Calculated properties

amorphous gallium-zinc oxide (1:2 Ga:Zn), metal atom (of those within 4 Å) whose 1s level changes most at an O vacancy (charge +2) / r2SCAN ΔSCF (remark: not checked against measurements; a learned potential made the glass; some sites include a lasting rearrangement of the glass) / 1σ spread of the Ga 2p core-level binding-energy shift over 6 sites where that atom is Ga 0.47 eV
bixbyite indium oxide, substitutional Tc on the In site (Tc_In), charge +3, spin 1/2, on the In site with 6 O at a mean 2.19 Å, about C2 symmetry, nucleus: O with 1 Tc at 1.78 Å and 1 In at 2.40 Å, 1.78 Å from the atom with the most spin, mean of 2 alike / PBEsol on HSE06 geometries / ¹⁷O A_iso 0.14 MHz / anisotropic ¹⁷O hyperfine coupling constant b (A∥ = a + 2b) -4.19 MHz / spin-up minus spin-down electron count in the atom's Voronoi cell 0.006 electrons
zinc-blende SiGe, P–B defect pair (P_Ge–B_Ge), an ordered alloy, charge 0, Cs symmetry, local vibrational mode: the 8th highest of 10, in a phonon gap / r²SCAN (remark: its lab check passed, but had no case like this) / harmonic vibrational frequency 290 cm-1 / harmonic wavenumber ν̃ after ¹¹B → ¹⁰B isotope substitution of the defect boron atom 291 cm-1
Mn grain-boundary diffusion in fcc Rh along the Σ5 (210)[001] symmetric tilt boundary / RPBE (remark: the same calculation in r2SCAN missed its lab check) / energy of the segregated solute minus that at its most stable site in bulk Rh -0.09 eV
amorphous indium-gallium oxide (1:1 In:Ga), O atom (bonded to 2 In and 1 Ga; 3.52 Å from the defect) at an O vacancy (charge 0; the missing O was bonded to 2 In and 2 Ga; nearest metals In at 2.0 Å, Ga at 2.0 Å, Ga at 2.4 Å, In at 2.9 Å and In at 3.4 Å) / LAK on r2SCAN geometries (remark: such values missed their lab check; a learned potential made the glass) / ¹⁷O quadrupole coupling constant (C_Q) 5.71 MHz
rearranged form of amorphous HfO2 with F, then modified (O replaced by 2 F: 1.7 per nm²), recoil ejection of HfF from the surface, kick along the outward normal to the group HfF as a whole, which has 5 Hf-O and 2 Hf-F bonds to the surface and whose Hf lies 3.35 Å below the highest atom, 1.19 nm² cell at 0 K / r²SCAN (remark: a learned potential made the glass) / average Bader charge on the bonded O neighbours prior to recoil -1.28 e
C1 N1 Ti2 (I41/amd, #141), F interstitial (F_i), F takes a site of N and pushes that atom out, under 1 bar each of HF and H2, if no compound forms / r²SCAN (remark: not checked against measurements; the lowest interstitial has a host atom off its site, which may take a high barrier to reach; in the undisturbed crystal it would dissolve less, bind to vacancies much more strongly and perhaps move faster) / log10 of the fluorine solubility (atoms per host atom) at 100 °C -56.2 / log10 of the fluorine solubility (atoms per host atom) at 400 °C -33.1 / log10 of the fluorine solubility (atoms per host atom) at 800 °C -22.3
Si(100)-(2×1), with one OH and one H on each dimer, and every OH on the same side of the row, surface Si atom (bonded to H and 2 Si, and to Br of the adsorbate; 1.6 Å below the adsorbate-free surface's top heavy atom) beside reacted Br2 (split into 2 × Br (on Si)), coverage 0.85 per nm² / r2SCAN+rVV10 (remark: the surface is metastable, as it has a lower form; other products may be lower) / r(Si-H) 1.49 Å / Si–Si bond length 2.35 Å / d(Si–Br_ads) 2.27 Å